Simulation summary

* (110) D03 Fe3Ge surface, film thickness 8.0 Å: PBEsol magnetization M 1.5 Bohr magnetons per atom
* (100) UPS surface in P4/nmm, film thickness 14.8 Å: HSE06 magnetization M 0.8 Bohr magnetons per atom
* (100) Mn3Ga2Al surface in Cmmm, film thickness 7.6 Å: HISS magnetization M 2.0 Bohr magnetons per atom
* (311) L12 MnNi3 surface, film thickness 4.2 Å: PBEsol magnetization M 1.3 Bohr magnetons per atom
* (100) USbSe surface in P4/nmm, film thickness 10.2 Å: PBEsol magnetization M 0.8 Bohr magnetons per atom
* (001) CrRh2Te4 surface in C2/m, film thickness 17.8 Å: LDA magnetization M 0.4 Bohr magnetons per atom
* BaMnP in P4/nmm, (100) surface, 5.7 Å film: PBEsol magnetization M 0.6 Bohr magnetons per atom
* (10-10) ZnRhF6 surface in R-3, film thickness 5.8 Å: HSE06 magnetization M 0.1 Bohr magnetons per atom
* LaY2IrO7 in Cmcm: HSE06 magnetization M 0.2 Bohr magnetons per atom
* SmPtSi in I4_1md: HISS magnetization M 1.8 Bohr magnetons per atom
* Hf6TiMnPd4 in I4mm: SOGGA (remark: not the ground state) magnetization M 0.2 Bohr magnetons per atom
* YMn2Ge2 in I4/mmm: BEEF-vdW magnetization M 0.8 Bohr magnetons per atom